[optB88-vdW//rev-vdW-DF2] H loss from cyclo[C(CHC)CHCCHCHCH]* to the surface, giving cyclo[C(CHC)CCCHCHCH]* + H*, on Ru(0001) (remark: not checked against measurements): ΔE of reaction with adsorbates at infinite separation = 0.12 eV